In in place of one Co atom 0.1 Å below the Co/Si-terminated CoSi(100) surface, In relaxes off the site by rev-vdW-DF2 -> z(In) − z(top atoms of clean surface) 1.31 Å, displacement Δr of In from its nominal lattice site 1.40 Å, nearest-neighbor In–Si distance 2.82 Å, nearest-neighbor In–Co distance 3.17 Å, AIM atomic charge q_In 0.35 e, maximum relaxation distance of any host atom 0.16 Å